1. SrBe2N2 (I4/mcm), N vacancy: r2SCAN with HSE06 band edges (remark: further charges may be stable) transition level ε(3+/2+) measured from the VBM 0.51 eV, transition level ε(3+/2+) measured down from the CBM 2.55 eV, transition level ε(2+/1+) measured from the VBM 1.13 eV, transition level ε(2+/1+) measured down from the CBM 1.94 eV, transition level ε(1+/0) measured from the VBM 3.02 eV, transition level ε(1+/0) measured down from the CBM 0.04 eV
2. MgTi0.125Ge0.875O3 (#148), random solid solution: HSE theoretical E_gap 5.54 eV
3. ZnIn2TeSe3 (#1), substitutional N on the Te site (NTe): r2SCAN+rVV10 with HSE06 band edges (remark: further charges may be stable) transition level ε(0/1−) measured from the VBM 0.54 eV, transition level ε(0/1−) measured down from the CBM 1.12 eV
4. B2 IrGa, (111) slab, outermost layer a half-occupied layer of Ir, subsurface Ga: r²SCAN surface energy σ 1.49 J/m²
5. Sr2GaAsSe5 (#36), (010) slab, outermost layer a half-occupied layer of Se, subsurface Se: r2SCAN+rVV10 energy of filled surface states above the top of the valence band 0.37 eV, direction-averaged surface stress (tensile positive) 0.4 N/m
6. LaAg3P2S8 (#15), substitutional N on the S site (NS), 8f site at (0.14, 0.25, 0.31): r2SCAN with HSE06 band edges transition level ε(0/1−) measured from the VBM 0.73 eV, transition level ε(0/1−) measured down from the CBM 2.31 eV
7. W3Te2Se4 (#187), (0001) slab, outermost layer Se, subsurface W, Se and Te: r2SCAN+rVV10 surface energy σ 0.12 J/m²
8. Pr3Ag4Sn4 (Immm), (011) surface, ending in PrAg over Sn: r²SCAN surface energy σ 0.99 J/m²
9. α-FeP4 (#14), substitutional Si on the P site (SiP), 4e site (0.49, 0.22, 0.97): r2SCAN with HSE06 band edges transition level ε(0/1−) measured from the VBM 0.79 eV, transition level ε(0/1−) measured down from the CBM 1.26 eV
10. Ca5Al2P6 (#55), substitutional O on the P site (OP), lattice site 4h, frac. coords 0.16 0.1 0.5, in the growth limit where the defect forms most readily: r2SCAN with HSE06 band edges E_f(q = +1, E_F = E_VBM) 1.21 eV, E_f(q = -1, E_F = E_VBM) 2.89 eV
11. Mn3AuN (#221), (110) slab, outermost layer a half-occupied layer of Mn, subsurface MnAuN: r²SCAN electron work function 3.93 eV
12. Sc2ZrCu (#123), (100) slab, outermost layer ZrCu, subsurface 2 Sc: r²SCAN electron work function 3.56 eV